Calculated properties

Calculations on Cu2CdSnTe4 (Fmm2) with PBEsol yield a lattice parameter a of 8.769 angstrom, a cell parameter along the b axis of 8.778 angstrom, a unit cell dimension c of 12.27 angstrom, a calculated density of 6.107 g/cm^3, an average nearest-neighbour interatomic distance of 2.619 angstrom and a mean separation ⟨d⟩ between tellurium and its 4 closest neighbors of 2.683 angstrom. In experiments on Cu2CdSnTe4 (monoclinic), the density is 6.14 g/cm³.

Calculations on RuCuAl4 (I422) with r2SCAN yield a lattice parameter a of 5.940 angstrom, a unit cell dimension c of 5.153 angstrom, a calculated density of 4.979 g/cm^3, an average nearest-neighbour interatomic distance of 2.537 angstrom and a minimum distance between any two atoms of 2.537 angstrom.

With PBEsol, we obtain for ilmenite-type LiTaO3 (R-3) a lattice parameter a of 5.209 angstrom and a unit cell dimension c of 14.21 angstrom.

Calculations on WTiMo2Te8 (P3m1) with rev-vdW-DF2 yield a lattice parameter a of 3.572 angstrom and a unit cell dimension c of 27.95 angstrom.